DFT results

1. ZrRhIn5 intermetallic (space group P4/mmm, tetragonal): r²SCAN electrons per atom (filled shells, In 5p) 2.0, band centre from the Fermi level (filled shells, In 5p) -3.82 eV